HSE06 on r²SCAN+rVV10 geometries run on missing O atom at the (100) 180° domain wall of ferroelectric orthorhombic HfO2 (space group Pca2₁), with the tetragonal pattern kept and the polar layers in register, charge 0, defect at (0.25, 0.75, 0.25) of the non-polar parent's cell, 3-fold O site, one defect per 51 Å² of wall, wall moving with oxygen staying in its cation tetrahedron (remark: not checked against measurements; the fixed cell favours places midway through a step; depends on the cell's width) finished: barrier for the wall to step through the defect (easier direction) = 0.130 eV, barrier for the wall to step through the defect (harder direction) = 0.135 eV, highest overall climb for the wall to pass the defect (easier direction) = 0.435 eV, highest overall climb for the wall to pass the defect (harder direction) = 0.451 eV
r²SCAN on r²SCAN+rVV10 geometries run on Si substituting for Hf at the 180° domain wall on (010) in ferroelectric orthorhombic (Pca2_1) HfO2, with the tetragonal pattern reversed and the polar layers in register, which is locally Pbca, charge 0, defect at (0, 0, 0) of the non-polar parent's cell, one defect per 53 Å² of wall, wall moving with oxygen crossing the cation plane (remark: not checked against measurements) finished: barrier for the wall to step through the defect (easier direction) = 0.439 eV, barrier for the wall to step through the defect (harder direction) = 0.883 eV, highest overall climb for the wall to pass the defect (easier direction) = 1.261 eV, highest overall climb for the wall to pass the defect (harder direction) = 1.270 eV, barrier for the same area of wall without the defect = 0.856 eV
r²SCAN on r²SCAN+rVV10 geometries run on As_N at the 180° (21-30) domain wall in wurtzite AlN, an IDB* with a kink every 2½ cells, whose step moves those kinks, charge 0, one defect per 82 Å² of wall (remark: not checked against measurements) finished: barrier for the wall to step through the defect (easier direction) = 0.807 eV, barrier for the wall to step through the defect (harder direction) = 0.826 eV, highest overall climb for the wall to pass the defect (easier direction) = 1.255 eV, highest overall climb for the wall to pass the defect (harder direction) = 1.303 eV, barrier for the same area of wall without the defect = 1.027 eV
PBEsol on r²SCAN+rVV10 geometries run on C in place of Hf at the 180° domain wall on (010) in polar orthorhombic (Pca21) Hf0.5Zr0.5O2, with the tetragonal pattern reversed and the polar layers in register, which is locally Pbca, cations ordered in planes that alternate along c, charge 0, defect at (0, 0, 0) of the non-polar parent's cell, one defect per 53 Å² of wall, wall moving with oxygen crossing the cation plane (remark: not checked against measurements) finished: barrier for the wall to step through the defect (easier direction) = 2.718 eV, barrier for the wall to step through the defect (harder direction) = 2.736 eV, highest overall climb for the wall to pass the defect (easier direction) = 2.770 eV, highest overall climb for the wall to pass the defect (harder direction) = 2.776 eV, barrier for the same area of wall without the defect = 0.729 eV
HSE06 on r²SCAN+rVV10 geometries run on proton sitting on O at the 180° domain wall parallel to (010) in the polar orthorhombic Pca2₁ phase of Hf0.5Zr0.5O2, with the tetragonal pattern reversed and the polar layers in register, which is locally Pbca, cations ordered in planes that alternate along c, charge +1, defect at (0.25, 0.75, 0.25) of the non-polar parent's cell, 3-fold O site, one defect per 53 Å² of wall, wall moving with oxygen crossing the cation plane (remark: not checked against measurements; uncorrected for its images' field, which can attract the wall) finished: barrier for the wall to step through the defect (easier direction) = 0.803 eV, barrier for the wall to step through the defect (harder direction) = 0.862 eV, highest overall climb for the wall to pass the defect (easier direction) = 0.948 eV, highest overall climb for the wall to pass the defect (harder direction) = 0.967 eV
HSE06 on r²SCAN+rVV10 geometries run on missing O atom at the (010) 180° domain wall of ferroelectric orthorhombic Hf0.5Zr0.5O2 (space group Pca2₁), with the tetragonal pattern reversed and the polar layers in register, which is locally Pbca, cations ordered in planes that alternate along c, charge 0, defect at (0.25, 0.25, 0.25) of the non-polar parent's cell, 4-fold O site, one defect per 53 Å² of wall, wall moving with oxygen crossing the cation plane (remark: not checked against measurements) finished: barrier for the wall to step through the defect (easier direction) = 0.894 eV, barrier for the wall to step through the defect (harder direction) = 0.894 eV, highest overall climb for the wall to pass the defect (easier direction) = 0.894 eV, highest overall climb for the wall to pass the defect (harder direction) = 0.894 eV, barrier for the same area of wall without the defect = 0.849 eV
PBEsol on r²SCAN+rVV10 geometries run on La substituting for Hf at the 180° domain wall on (010) in ferroelectric orthorhombic (Pca2_1) Hf0.5Zr0.5O2, with the tetragonal pattern kept and the polar layers in register, cations ordered in planes that alternate along c, at +1% biaxial strain across the polar axis, charge -1, defect at (0, 0, 0) of the non-polar parent's cell, one defect per 53 Å² of wall, wall moving with oxygen staying in its cation tetrahedron (remark: not checked against measurements; uncorrected for its images' field, which can attract the wall) finished: barrier for the wall to step through the defect (easier direction) = 0.077 eV, barrier for the wall to step through the defect (harder direction) = 0.294 eV, highest overall climb for the wall to pass the defect (easier direction) = 0.335 eV, highest overall climb for the wall to pass the defect (harder direction) = 0.415 eV
r²SCAN on r²SCAN+rVV10 geometries run on Mg_Al at the 180° (10-10) domain wall in wurtzite AlN, the zigzag inversion boundary IDB*, at -2% biaxial strain across the polar axis, charge -1, one defect per 92 Å² of wall, wall moving held flat (remark: not checked against measurements; uncorrected for its images' field, which can attract the wall) finished: barrier for the wall to step through the defect (easier direction) = 3.734 eV, barrier for the wall to step through the defect (harder direction) = 3.928 eV, highest overall climb for the wall to pass the defect (easier direction) = 3.925 eV, highest overall climb for the wall to pass the defect (harder direction) = 3.939 eV
HSE06 on r²SCAN+rVV10 geometries run on Sc_Al + V_N complex at the (10-10)-plane 180° domain wall in wurtzite AlN, the zigzag inversion boundary IDB*, charge +1, defect at (0.333, 0.667, 0) and (0.333, 0.667, -0.5) of the non-polar parent's cell, one defect per 93 Å² of wall, wall moving held flat (remark: not checked against measurements; uncorrected for its images' field, which can attract the wall) finished: barrier for the wall to step through the defect (easier direction) = 3.023 eV, barrier for the wall to step through the defect (harder direction) = 3.345 eV, highest overall climb for the wall to pass the defect (easier direction) = 3.353 eV, highest overall climb for the wall to pass the defect (harder direction) = 3.554 eV
PBEsol on r²SCAN+rVV10 geometries run on Zr_Ga at the 180° (21-30) domain wall in wurtzite GaN, an IDB* with a kink every 2½ cells, whose step moves those kinks, charge +1, one defect per 87 Å² of wall (remark: not checked against measurements; uncorrected for its images' field, which can attract the wall) finished: barrier for the wall to step through the defect (easier direction) = 0.736 eV, barrier for the wall to step through the defect (harder direction) = 0.741 eV, highest overall climb for the wall to pass the defect (easier direction) = 1.246 eV, highest overall climb for the wall to pass the defect (harder direction) = 1.268 eV
r²SCAN+rVV10 run on Mg_Zn at the 180° (21-30) domain wall in wurtzite ZnO, an IDB* with a kink every 2½ cells, whose step moves those kinks, charge 0, one defect per 89 Å² of wall (remark: not checked against measurements) finished: barrier for the wall to step through the defect (easier direction) = 0.501 eV, barrier for the wall to step through the defect (harder direction) = 0.501 eV, highest overall climb for the wall to pass the defect (easier direction) = 0.510 eV, highest overall climb for the wall to pass the defect (harder direction) = 0.510 eV, barrier for the same area of wall without the defect = 0.491 eV
r²SCAN+rVV10 run on a vacancy of O at the 180° domain wall on (21-30) in wurtzite ZnO, an IDB* with a kink every 2½ cells, whose step moves those kinks, charge +2, one defect per 89 Å² of wall (remark: not checked against measurements; uncorrected for its images' field, which can attract the wall) finished: barrier for the wall to step through the defect (easier direction) = 0.157 eV, barrier for the wall to step through the defect (harder direction) = 0.160 eV, highest overall climb for the wall to pass the defect (easier direction) = 0.751 eV, highest overall climb for the wall to pass the defect (harder direction) = 0.823 eV